DFT results

M-phase (P21/c) Hf0.5Zr0.5O2 (001) film with 6 layers of metal ions and vacuum on both sides, 2×1 lateral cell, Hf and Zr alternating plane by plane, bare surfaces, 2 Y on Hf sites and 1 O vacancy per 53 Å² cell, dopants at the outermost cation layer, face with the lower vacuum level before doping
functional: LDA on r2SCAN+rVV10 geometries
remark: the same calculation in r2SCAN+rVV10 missed its lab check
yttrium segregation energy with respect to the slab center (negative values favor segregation): -0.914 eV per Y

a free-standing (10-10) film of 6 cation layers cut from wurtzite (P63mc) AlN, 3×2 cell, bare, doped with 1 Y for Al per 92 Å² cell, dopants in the outermost cation layer
functional: r2SCAN on r2SCAN+rVV10 geometries
remark: the same calculation in r2SCAN+rVV10 missed its lab check
yttrium segregation energy with respect to the slab center (negative values favor segregation): -2.362 eV per Y

unsupported (101) thin film of I41/amd anatase TiO2 with a thickness of 6 metal-atom layers, bare 2×1 supercell of 39 Å² with 2 Y substituting for Ti and 1 O vacancy, dopants in cation layer 2 from the surface
functional: one-shot HSE06 on r2SCAN+rVV10 orbitals and geometries
remark: the same calculation in r2SCAN+rVV10 missed its lab check
yttrium segregation energy with respect to the slab center (negative values favor segregation): -0.204 eV per Y

unsupported (101) nanosheet comprising 6 cationic layers of t-HfO2 (P42/nmc), indexed on a 3.6 × 3.6 × 5.2 Å cell, with 2 H2O taken up on each face, doped with 2 Y for Hf and 1 O vacancy per 45 Å² cell, dopants in the outermost cation layer at the face with the lower vacuum level before doping
functional: PBEsol on r2SCAN+rVV10 geometries
remark: the same calculation in r2SCAN+rVV10 missed its lab check; includes the doped film's leaving its phase; the doped film is only metastable with the dopants in the middle
yttrium segregation energy with respect to the slab center (negative values favor segregation): -0.258 eV per Y